First-principles data

Calculations on CaCu₃O₄ (Cmmm) (-0.5% uniaxial deformation along [010]) with r2SCAN+D3(BJ) yield a magnetic moment of 0.1 Bohr magnetons per atom.
With GGA-PBEsol, we obtain for CaZn₃In (I4mm) ((100) in-plane biaxial strain of +2%, no out-of-plane cell relaxation) an electronic DOS in a window of about ±0.2 eV centered on the Fermi energy of 0.438 states/eV per atom, an energy difference ΔE with respect to the unstrained lattice of 5.732 meV atom⁻¹ and a mean in-plane normal stress in the tension-positive convention of 2.323 GPa.
Calculations on B2 PbTe (4.5 GPa) with r²SCAN yield a unit cell dimension a of 3.873 angstrom, a density ρ of 9.570 g/cm^3, a mean nearest-neighbor separation of 3.354 angstrom, a distance from tellurium to the closest atom in its first coordination shell of 3.354 angstrom, a longest Te–X distance (X = first-shell neighbor) of 3.354 angstrom and a relative volume variation of -8.394 %. When PbTe (altaite, Fm-3m) at ambient pressure is measured, the density is 8.16 g/cm³ (293 K).
With optB88-vdW, we obtain for CrAu5 (C2/m) an electronic DOS in a window of about ±0.4 eV centered on the Fermi energy of 0.402 states/eV per atom and a maximum local spin moment of 3.800 μB.
With GFN1-xTB (tight binding), we obtain for Ga₄AlBP₆ (P3m1) a lowest ω_opt(Γ) (< 0 if imaginary) of 46.92 cm⁻¹.
Calculations on Ga₄Al₃NP₆ (R3m) with GGA-PBEsol yield an average volume per atom of 19 A^3/atom.
Calculations on Pd₆InSb (P4/mmm) with PET-OMAD-S (machine-learned potential) yield an average volume per atom of 16 A^3/atom.
Calculations on ordered Zn₀.₅Hg₀.₅S₀.₅Se₀.₅ (P3m1) with GW (G0W0 from HSE06) yield a calculated electronic band gap of 1.5 eV.